a-Ag19Ge30Te51 was studied in r2SCAN+rVV10 (remark: a learned potential made the glass), where its harmonic heat capacity (100 K) equals 0.188 J/(g K), its harmonic heat capacity (150 K) equals 0.210 J/(g K), its harmonic heat capacity (200 K) equals 0.219 J/(g K), its harmonic heat capacity (250 K) equals 0.224 J/(g K), its harmonic heat capacity (300 K) equals 0.226 J/(g K) and its harmonic heat capacity (400 K) equals 0.229 J/(g K).
a-C0.55H0.45 (2.090 g/cc) was studied in r2SCAN+rVV10 (remark: a learned potential made the glass; the glass is under strong stress), where its harmonic heat capacity (500 K) equals 1.68 J/(g K) and its harmonic heat capacity (600 K) equals 1.96 J/(g K).